| Formula | Space group | System | Theory | Result | experiment |
|---|---|---|---|---|---|
| Ge₂Sn₄Se₅Te | P3m1 | under +3% shear between [11̄00] and [112̄0] | HSE06 | calculated Eg (direct) 0.412 eV | - |
| Si₂H₄O₂SSe | Pc | - | GLLB-SC | calculated Eg (direct) 5.273 eV | - |
| wurtzite GaAs | - | under +1.8% shear between [0001] and [11̄00] | TPSSh | calculated Eg (direct) 1.160 eV; median energy of optical transitions 4.408 eV | unstrained GaAs (sphalerite, F-43m): band gap 1.43 eV (at Γ) |
| Cd₃S₂Te | Cm | biaxially strained by +4.5% in the (001) plane | HSE06 | calculated Eg (direct) 1.380 eV; half-trace of the in-plane stress tensor (compression negative) 3.656 GPa | - |
| Na₃Mn₂BiO₆ | C2 | biaxially strained by +2.25% in the (001) plane | mBJ | calculated Eg (direct) 2.383 eV | - |
| CuZnHgBSe₄ | I4̄ | - | HSE06 | calculated Eg (direct) 1.323 eV; hole eff. mass (directional harmonic avg.) 0.279 m0 | - |
| TeAsI | P3m1 | - | HSE06+D3 | calculated Eg (direct) 1.615 eV; hole eff. mass (directional harmonic avg.) 0.535 m0 | - |
| TlCu₃Se₂ | C2/m | biaxially strained by -1.5% in the (001) plane | HSE06 | calculated Eg (direct) 1.038 eV; elastic strain energy 1.623 meV/atom; half-trace of the in-plane stress tensor (compression negative) -0.874 GPa | - |